Simulation summary

[r2SCAN+D3(BJ)] C10H8I2N2Pt [C2/c], at 4 GPa (remark: doubtful): hole mass (harmonic mean over directions) = 2.128 m_e
[TPSS] potassium cyanide [#160]: hole mass (harmonic mean over directions) = 3.545 m_e
[mBJ] C₄H₇I₂NS₂ [#9], at 5 GPa (remark: doubtful): hole mass (harmonic mean over directions) = 2.440 m_e
[DFT-r2SCAN] Cd₂SnSe₃S [#8], +3.6% uniaxial strain parallel to [001]: hole mass (harmonic mean over directions) = 0.482 m_e, energy relative to the unstrained cell = 4.294 meV/atom, uniaxial stress, positive in tension = 1.425 GPa
[DFT-r2SCAN] ScIn2B2N5 [R3m]: hole mass (harmonic mean over directions) = 0.534 m_e
[BEEF-vdW] Ag₂CuPO₄ [#1], -0.8% uniaxial strain parallel to [001]: hole mass (harmonic mean over directions) = 2.656 m_e
[r2SCAN+rVV10] C₁₀H₆Se₂ [#2], at 0.5 GPa: hole mass (harmonic mean over directions) = 1.811 m_e
[LAK] scandium phosphate [#180] (remark: doubtful): hole mass (harmonic mean over directions) = 2.496 m_e
[rVV10] C6Al2Cl10N2S4 [P-1], +1% uniaxial strain along [001] (remark: doubtful): hole mass (harmonic mean over directions) = 2.897 m_e
[PBEsol+D3] CuIn4AlTe8 [P-42m]: hole mass (harmonic mean over directions) = 0.168 m_e
[DFT-r2SCAN] zirconia [#137], +2.25% [001]/[110] shear strain (remark: doubtful): hole mass (harmonic mean over directions) = 1.520 m_e
[DFT-r2SCAN] Cu₂Ga₄S₆IBr [#1], at 3 GPa (remark: doubtful): hole mass (harmonic mean over directions) = 1.120 m_e
[DFT-PBEsol] Cd7BeSeTe7 [R3m]: hole mass (harmonic mean over directions) = 0.181 m_e
[DFT (LDA)] MgZn₄S₄Te [#44]: hole mass (harmonic mean over directions) = 0.526 m_e
[mBJ] CS2 [P42/mnm], at 0.5 GPa (remark: doubtful): hole mass (harmonic mean over directions) = 1.193 m_e
[DFT-r2SCAN] NaLiSc₂S₄ [#156], (0001) biaxial strain, ε = -3%: hole mass (harmonic mean over directions) = 0.510 m_e, energy relative to the unstrained cell = 17.75 meV/atom, mean in-plane stress, positive in tension = -5.121 GPa
[MS2] orthorhombic barium titanate (remark: doubtful): hole mass (harmonic mean over directions) = 1.163 m_e
[revTPSS] KLiSn₄Cl₁₀ [#97], at 1.5 GPa: hole mass (harmonic mean over directions) = 1.111 m_e
[DFT-PBEsol] Ga5P2AsSb2 [I-4m2], -3% biaxial strain in the (001) plane (remark: doubtful: the gap is so narrow that the bands may be inverted): hole mass (harmonic mean over directions) = 0.084 m_e
[DFT-r2SCAN] La2Si2O7 [C2/m] (remark: doubtful): hole mass (harmonic mean over directions) = 1.226 m_e
[DFT-r2SCAN] InGa2Sc3N6 [Amm2]: hole mass (harmonic mean over directions) = 0.249 m_e
[DFT-PBEsol] Ca₂MnSbO₆ [#12] (remark: not the ground state; doubtful: the gap is so narrow that the bands may be inverted): hole mass (harmonic mean over directions) = 1.639 m_e
[DFT-PBEsol] TlHBr₂ [#140], +1.5% [110]/[001] shear strain: hole mass (harmonic mean over directions) = 0.514 m_e, energy relative to the unstrained cell = 0.130 meV/atom, shear stress = 0.104 GPa
[DFT (LDA)] TiSiC₂ [#186], -0.75% uniaxial strain parallel to [112̄0] (remark: doubtful): hole mass (harmonic mean over directions) = 1.496 m_e